Within GAM, BiSbSTeSe (space group Cm) (remark: doubtful: it includes the strain energy of another functional's geometry) is found to have a formation energy of -0.1 eV per atom.

Cu8Ga (space group I4/mmm) was studied in DFT (PBEsol), where its formation energy equals -0.1 eV per atom.

Within DFT (PBEsol), WNb₃B₄ (space group No. 8) is found to have a formation energy of -0.8 eV per atom.

Within DFT (PBEsol), Ag2CdSnS2Se2 (space group Fmm2) is found to have a formation energy of -0.3 eV per atom.

Within DFT (r2SCAN), Au₂CaGeS₄ (space group No. 23) is found to have a formation energy of -0.8 eV per atom.

Within vdW-DF-C09, Al₂GaP₂As (space group No. 44) (remark: doubtful: it includes the strain energy of another functional's geometry) is found to have a formation energy of -0.5 eV per atom.

Within hybrid DFT (HSE06), IrRu₂Hf₃ (space group No. 123) (remark: doubtful: it includes the strain energy of another functional's geometry) is found to have a formation energy of -1.0 eV per atom.

Within rev-vdW-DF2, LiGaS2 (space group I-42d) is found to have a formation energy of -1.2 eV per atom.

Within DFT-LDA, ordered In₀.₅Ga₀.₅P₀.₇₅As₀.₂₅ (space group No. 156) is found to have a formation energy of -0.3 eV per atom.

As measured, TaB2 (hexagonal, P6/mmm) has a formation enthalpy of -209.3 kJ/mol, or -0.7231 eV/atom. Within DFT (r2SCAN), TaB2 (space group I41/amd) is found to have a formation energy of -0.7 eV per atom.

ordered Mg₀.₁₂₅Cd₀.₈₇₅S₀.₁₂₅Se₀.₈₇₅ (space group No. 156) was studied in hybrid DFT (HSE06), where its formation energy equals -0.8 eV per atom.

ordered CaMnSn₀.₇₅Ge₀.₂₅ (space group No. 107) was studied in DFT (r2SCAN) (remark: not the ground state; doubtful), where its formation energy equals -0.5 eV per atom.